| compound | symmetry | system | theory | remark | result |
|---|---|---|---|---|---|
| As1 La1 Ni1 O6 | #182 | - | r²SCAN | - | formation energy -2.00 eV/atom |
| O2 Sr1 | #152 | gap: G0W0 | derived from HSE06, and from the Bethe-Salpeter equation (on r2SCAN's bands, from G0W0's gap), with any spin-orbit correction | - | photon energy of the first bright exciton, with its try's spin-orbit shift 4.08 eV |
| Mn2 Si1 W1 | #225 | - | r²SCAN | - | formation energy -0.13 eV/atom |
| F1 Tb1 Te1 | #198 | - | DD-r2SCANH | 4f levels left out | excess of the least direct gap over the band gap by DD-r2SCANH 0.02 eV |
| Cs1 In1 Si7 Te12 | #1 | - | GGA-PBEsol | - | bulk modulus 5 GPa |
| Hg1 P4 Sn2 Zn1 | #121 | - | r2SCAN+rVV10 | - | shear modulus 38 GPa; Young's modulus 96 GPa |
| La2 Nb1 O12 Tl1 W2 | #15 | - | r²SCAN | - | formation energy -2.83 eV/atom |
| Cu2 O3 Pt1 | #66 | temperature: 300 | Boltzmann equation in r2SCAN+U | without scattering by spins | mean lattice thermal conductivity in r2SCAN+U at 300 K 41.8 W/(m K); lattice thermal conductivity in its worst direction at 300 K by the Boltzmann equation in r2SCAN+U 31.91 W/(m K); ratio of the best direction's lattice thermal conductivity to the worst's at 300 K by the Boltzmann equation in r2SCAN+U 1.49 |
| B1 Pd2 | #58 | spin-orbit: if heavy | r²SCAN | - | logarithmic mean energy of the phonons that couple in r2SCAN, with any correction for spin-orbit coupling 13.9 meV; product of λ and the phonons' mean square energy in r2SCAN, with any correction for spin-orbit coupling 248 meV² |
| Ge19S22 | Amm2 | - | r2SCAN+D4 | - | net magnetic moment 0.00 μB/atom |
| In1 Sn3 | #221 | - | r2SCAN+rVV10 | - | spin polarisation of the current, negative for the minority spin 0.00 %; root-mean-square Fermi velocity 14.63 10⁵ m/s; lowest plasma frequency of any direction 9.94 eV; resistivity times mean free path 7.7 10⁻¹⁶ Ω m²; resistivity times mean free path, along the best axis 7.7 10⁻¹⁶ Ω m²; resistivity times mean free path, along the worst axis 7.7 10⁻¹⁶ Ω m² |
| orthorhombic LiO$_2$ | - | - | HSE | - | calculated band gap 2.29 eV |
| 2H-SnS$_2$ | #164 | carriers: electrons | PBEsol, with HSE06's band energies | - | electron mobility from full matrix elements, along the best axis 100 cm²/(V s); electron mobility in the basal plane 100 cm²/(V s); weighted electron mobility, the mobility times the density-of-states mass to the power 3/2 180 cm²/(V s); momentum relaxation time of electrons 21 fs; size of the Seebeck coefficient with 10¹⁸ electrons per cm³, by that model 480 μV/K; electrons' density-of-states mass on HSE06's bands 1.53 mₑ |
| Al1 O6 Te1 Y1 | #149 | temperature: 300 | Boltzmann equation in PET-MAD, on a structure that the potential relaxed and DFT didn't | - | mean lattice thermal conductivity at 300 K by the Boltzmann equation in a learned potential 12.66 W/(m K); lattice thermal conductivity in its best direction at 300 K by the Boltzmann equation in a learned potential 13.41 W/(m K); lattice thermal conductivity in its worst direction at 300 K by the Boltzmann equation in a learned potential 11.16 W/(m K); ratio of the best direction's lattice thermal conductivity to the worst's at 300 K by the Boltzmann equation in a learned potential 1.20; mean lattice thermal conductivity with one isotope of each element at 300 K by the Boltzmann equation in a learned potential 12.80 W/(m K); mean width of the phonons, as a share of their frequency, at 300 K by the Boltzmann equation in a learned potential 0.88 % |
| N4 Sc1 Ta2 Zr1 | #164 | (10-12) surface | r²SCAN | - | surface energy 2.02 J/m2 |
| Dy2 Ge6 O2 Se7 | #164 | - | r2SCAN with the gap of HSE06, with independent particles | - | film's extinction coefficient k at 365 nm 3.31; film's refractive index n at 365 nm 2.75 |